Computed values

amorphous In-Ga-Zn oxide (In:Ga:Zn = 1:3:2), O atom (bonded to 2 Ga and 1 Zn; 3.08 Å from the defect) at an O vacancy holding one H (charge -1; as H on metal; the missing O was bonded to 3 Ga; nearest metals Ga at 1.4 Å, In at 2.1 Å, Zn at 2.4 Å, Ga at 3.3 Å and Ga at 3.4 Å) by HSE06 on r²SCAN geometries (remark: such values missed their lab check; a learned potential made the glass; metals trap two of the electrons, and in HSE06 such forms are almost never as stable as charge +1) → ¹⁷O quadrupolar coupling constant C_Q 6.35 MHz
the reaction CH3NH* → CH3N* + H* on Si/Ti-terminated C54-TiSi2(131) (axes a < b < c) by harmonic transition-state theory on rev-vdW-DF2 (remark: this method missed its lab check on barriers) → base-10 logarithm of the forward reaction rate constant in s⁻¹ at 200 °C 4.0, base-10 logarithm of the forward reaction rate constant in s⁻¹ at 300 °C 5.6, base-10 logarithm of the forward reaction rate constant in s⁻¹ at 400 °C 6.8, base-10 logarithm of the per-site reverse rate constant in s⁻¹ at 300 °C and unit coverages 0.5
gas-phase ion-pair formation e⁻ + TiMe3 → TiMe2⁺ + CH3⁻ + e⁻ by B2GP-PLYP-D3(BJ)//ωB97X-D3(BJ) (remark: not checked against measurements) → minimum energy thermochemically required for the reaction at 0 K 9.44 eV
α-Al2O3(0001) hydroxylated to 15.3 bridge-bonded OH per nm², ordered monolayer of the silanetriol C11H26O4Si (O-H* + R-Si(OH)3 → O-Si(OH)2R* + H2O, R = 11-hydroxyundecyl), Γ = 3.41 molecules nm⁻², 2/cell by BEEF-vdW on rev-vdW-DF2 geometries (remark: not checked against measurements; the silanes aren't cross-linked) → monolayer formation energy per molecule from the uncoated substrate and the vapor (negative values favorable) -0.70 eV
Ga2O3 (amorphous), Ga atom (bonded to 5 O; 3.34 Å from the defect) at an O vacancy (charge 0; the missing O was bonded to 3 Ga; nearest metals Ga at 1.3 Å, Ga at 1.7 Å, Ga at 2.4 Å, Ga at 3.3 Å and Ga at 3.7 Å) by LAK on r²SCAN geometries (remark: such values missed their lab check; a learned potential made the glass) → ⁷¹Ga NMR quadrupolar coupling parameter C_Q 12.4 MHz
the aqueous conversion of [NbOF2(OH)3]²⁻ (octahedral, singlet) to [NbO2F2(OH)]²⁻ (trigonal bipyramidal, singlet), balanced by liquid water by LC-ωPBE-D3(BJ)/SMD//B3LYP-D4 with no outer waters (remark: not checked against measurements) → Gibbs energy change under standard-state conditions at 25 °C 7.7 kJ/mol
aqueous Si(CH3)(OH)2-NHSiH3 + HF reaction (Si–N cleavage, SiCN cluster model), microsolvated by 3 extra waters, 1 mol/L etchant, associative route by ωB97M-V/C-PCM//B3LYP-D4 (remark: this method missed its lab check; ωB97M-V's Si-N barriers are far below those from measured etch rates) → free energy of activation ΔG_act (25 °C, max. rise from reactants or any prior minimum) 57.6 kJ/mol, decadic logarithm of the Eyring–Polanyi rate per bond in s⁻¹ at 25 °C with etchant at 1 mol dm⁻³ 2.7
reaction MoH2Cp2* → MoH2(Cp)* + (Cp)* on Mo(110) precovered with 11.4 O per nm², 1.75 nm² surface supercell by optB88-vdW//rev-vdW-DF2 (remark: the same calculation in rev-vdW-DF2 missed its lab check on clean surfaces' barriers; the layer has a lower arrangement that the search missed; the barrier may be far too high, as the path may not begin at the reactant's lowest pose; the clean surface was searched harder than the layer; it binds differently on the clean surface) → transition-state energy relative to that on the clean surface, both referenced to the gas phase 4.06 eV